Simulation summary

Crystal & Symmetry & Case & Theory & Remark & Result \\
\hline
slab of Si(001) with an otherwise unterminated 2×1 surface & - & band of the bend of CH bonded to three Si (2 modes per cell) at the reacting site before the step Cl* + H* → HCl(g) (at neighbouring atoms of two dimers in one row (Si-Cl and C-H)), 2.4 nm² cell & r2SCAN+rVV10 & - & harmonic vibrational frequency (intensity-weighted average) 929 1/cm; harmonic wavenumber after deuteration (H → D) 712 1/cm \\
gas-phase formation of Ga(NH2)3 and C2H6 from Ga(C2H5)(NH2)2 and NH3 by protonolysis & - & - & PW6B95-D3(BJ)//ωB97X-D3(BJ) & - & H(products) − H(reactants) at 298 K -45.8 kJ/mol \\
amorphous Ga-Zn oxide (Ga:Zn = 1:5) & - & Zn atom (bonded to 4 O; 3.24 Å from the defect) at an O vacancy holding one H (charge +1; as H on metal; the missing O was bonded to 1 Ga and 2 Zn; nearest metals Zn at 1.7 Å, Zn at 1.9 Å, Ga at 2.4 Å, Zn at 2.8 Å and Zn at 2.8 Å) & HSE06 on r2SCAN geometries & such values missed their lab check; a learned potential made the glass & QCC C_Q for Zn-67 -15.3 MHz \\
monoclinic HfO2 & P2_1/c & H-Mg pair (H(i)–Mg(Hf)), net spin 1 μB at charge -2 and 0 μB at charge -3, in a metastable form at charge -2 & HSE06 & one charge is never the lowest (negative U); the pair isn't bound at some charges; one vibration describes it poorly; the host also self-traps holes; such values missed their lab check & emission bandwidth at 0 K for hole capture by a center of charge -3 0.49 eV \\
reaction H2* + I* → HI* + H* on Al/Cu-terminated θ-CuAl2(101) & - & - & harmonic transition-state theory on optB88-vdW//rev-vdW-DF2 & the same calculation in rev-vdW-DF2 missed its lab check on barriers & log10 of the forward rate constant in site⁻¹ s⁻¹ at 200 °C and unit coverages -3.4; log10 of the forward rate constant in site⁻¹ s⁻¹ at 300 °C and unit coverages -1.1; log10 of the forward rate constant in site⁻¹ s⁻¹ at 400 °C and unit coverages 0.5; 300 °C reverse rate constant per site at unit coverages, log10(k/s⁻¹) 12.2 \\
AlN(10-10) facet whose top Al atoms each carry one OH and whose top N atoms each carry one H & - & etch step *Al + *OH + HI(g) → *Al-I + H2O(g) (HI turning OH into H2O), 0.93 nm² cell & HSE06-D3(BJ)//r2SCAN+rVV10 & not checked against measurements; the surface is metastable, as it has a lower form & reaction energy from separated reactants to separated products -0.32 eV; E(separated products) − E(separated reactants) at the best site found -0.32 eV \\
AuAl2 & Fm-3m & P interstitial, P takes a site of Au and pushes that atom out, under 1 bar of P2, if no compound forms & r2SCAN & not checked against measurements; the lowest interstitial has a host atom off its site, which may take a high barrier to reach; in the undisturbed crystal it would dissolve less, bind to vacancies more strongly and perhaps move faster & log10 of the equilibrium concentration of dissolved P in atoms per host atom at 100 °C -14.6; log10 of the equilibrium concentration of dissolved P in atoms per host atom at 400 °C -9.8; log10 of the equilibrium concentration of dissolved P in atoms per host atom at 800 °C -7.5 \\
gaseous AsCl2(NiPr2) & - & name: dichloro(diisopropylamino)arsine & ωB97M-V//ωB97X-D3(BJ) & the ion is at best metastable & energy change of the cation on relaxation from the neutral geometry -0.51 eV \\
Ti2AlC & P6_3/mmc & He at a vacancy trap on the Ti sublattice, He next to 3 Ti, one Al atom moved from its own site to a site of Ti & PBEsol on rescaled r2SCAN geometries & not checked against measurements; the lone vacancy reconstructs, with one Al atom moved from its own site to a site of Ti & interstitial He–vacancy binding energy without zero-point correction (positive = attractive) 1.83 eV; Eb(He–vacancy) for interstitial He (positive = bound, incl. r²SCAN ZPE) 1.85 eV \\
vapor-phase ligand metathesis of RhHCl2 with SiH4 giving RhH2Cl and SiH3Cl & - & - & ωB97M-V//ωB97X-D3(BJ) & not checked against measurements; DFT didn't confirm the whole path; the saddle lies below the separated products; part of the path wasn't followed, so the barrier may be higher & enthalpy of the singlet transition state relative to the separated reactants at 298 K -96.0 kJ/mol \\
clean Cu(111) surface & - & W atom (in ClO2W; bonded to 2 O and Cl, and to Cu of the surface) of reacted WO2Cl2 (split into ClO2W (on Cu) and Cl (on Cu)), coverage 1.14 per nm² & RPBE ΔSCF on r2SCAN+rVV10 geometries & not checked against measurements; other products may be lower; less sure for a transition metal in a compound & EB(W 4f7/2) + Φ(adsorbate-free surface) − EB(W 4f7/2, W bonded to 2 O and 2 Cl in WO2Cl2 gas) -4.43 eV \\
amorphous mixed oxide of indium, gallium and zinc in the atomic proportions 3:1:1 & - & O atom (bonded to 4 In at 2.10 to 2.40 Å), defect-free, quenched sample 6 & LAK on r2SCAN geometries & such values missed their lab check; a learned potential made the glass & oxygen-17 quadrupolar coupling C_Q 1.79 MHz \\
amorphous Ga-Zn oxide (Ga:Zn = 5:1) & - & O vacancy holding one H (charge 0; as H on metal; the missing O was bonded to 3 Ga; nearest metals Ga at 1.5 Å, Ga at 2.9 Å, Ga at 3.1 Å, Ga at 3.2 Å and Ga at 3.3 Å) & LAK on r2SCAN geometries & not checked against measurements; a learned potential made the glass; this form is never the stable one in HSE06 & standard deviation of the full EPR spectrum due to In, Ga and H hyperfine splittings 70.4 mT; square root of the second central moment of the full EPR spectrum due to In, Ga and H hyperfine interactions without the nucleus contributing most 24.9 mT; spin delocalization (participation ratio, fraction of the ~170-atom cell) 0.042 \\
free-standing α-PbO2-type (Pbcn) GeO2(100) slab with 12 cation layers & - & indexed on a 4.3 × 5.3 × 4.8 Å cell, bare & r2SCAN on r2SCAN+rVV10 geometries & not checked against measurements & specific surface energy (mean of both faces) 1.81 J m-2; total energy referenced to the bulk rutile structure (space group P42/mnm) 347.9 meV per cation; energy of the parent bulk crystal relative to bulk rutile (P42/mnm) 108.8 meV per cation; magnitude of the vacuum-level offset between the two faces 0.00 eV \\
cubic SrTiO3 (Pm-3m) containing 6.2×10²⁰ cm⁻³ substitutional Mo on Ti sites (3.7% site fraction) & - & periodic array of neutral dopants, at the undoped r2SCAN lattice, a competing form, site symmetry m-3m & r2SCAN & not checked against measurements & energy relative to the preferred form with site symmetry 4/mmm 0.060 eV; ⟨dNN⟩ around Mo 1.965 Å; deviation of the molybdenum position from the ideal site 0.00 Å; total spin moment per impurity 2 Bohr magnetons \\
bare Ru(0001) & - & band of the umbrella of CH3 bonded to Si (one mode per cell) at the reacting site before the step SiMe3* → SiMe2* + Me* (earlier: SiMe3(NMe2) dissociates at its bond to NMe2), 1.0 nm² cell & PBEsol & not checked against measurements & IR intensity per cell with the field normal to the surface 2.4 km/mol \\